Simulation summary

| Crystal | Case | Method | Remark | Si 2p3/2 BE (vs. E_vac of the adsorbate-free surface, one-point calibration to experiment) [eV] | ΔBE(Si 2p3/2) vs. the substrate peak [eV] | Si 2p3/2 BE shift from the substrate line (initial-state part only) [eV] | Final-state term of ΔEB(Si 2p3/2) relative to the substrate peak [eV] |
|---|---|---|---|---|---|---|---|
| Si(110), with one H on each top Si atom | surface Si atom (bonded to 3 Si, and to Si of the adsorbate; 0.2 Å above the adsorbate-free surface's top heavy atom) beside the adsorbed product of the step Si-H* + SiMe3(NMe2) → Si-SiMe3* + HNMe2, coverage 0.80 per nm² | r2SCAN ΔSCF on r2SCAN+rVV10 geometries | its lab check passed, but had no case like this; the product may have lower forms | 103.89 | 0.00 | -0.14 | 0.14 |